Simulation summary

1. PdAu5In2 in Pbam: DFT-HSE06 mean density of states in a window of roughly ±0.4 eV centred on EF 0.298 states/eV per atom
2. Sr4Au2N in I4/mmm, (100) slab, 5.1-Å-thick slab: DFT-r2SCAN calculated energy gap 0.00 eV
3. ordered Na0.75Li0.25S in C222: DFT-r2SCAN average electron effective mass 0.65 mₑ
4. InSn3Se4 in P4/mmm, (110) slab, 8.9-Å-thick slab: DFT-r2SCAN work function φ 4.23 eV
5. ZrTiSi2Se2 in P4mm, neutral antisite Se on the Si sublattice (Se_{Si}), vs. pure elements, 24 atoms/cell: DFT-PBEsol formation energy 0.65 eV
6. Co2AgAl3 in P4/mmm, (110) slab, 4.0-Å-thick slab: DFT-HSE06 (remark: doubtful) work function φ 4.41 eV
7. AuAg7 in Fm-3m, neutral O interstitial, 32-atom cell, Au-rich: DFT-r2SCAN (remark: doubtful) formation energy 0.67 eV
8. Sr3Au2Ga4 in C2/m: DFT-r2SCAN mean atomic volume 25.1 A^3/atom
9. Hf2TiSe6 in P-31m, sheet, 2 layers: HSE06+D3 EA 5.07 eV
10. SnGeS2Se2 in P2_1/m: r2SCAN+rVV10 average spacing between adjacent layers 6.052 angstrom
11. ordered Co3Al2.5Ga1.5 in Pm: MACE-MPA-0 (machine-learned potential) formation energy -0.43 eV/atom
12. Nb3V2Tl in Cmmm: PET-OMat-S (machine-learned potential) bulk elastic modulus 149 GPa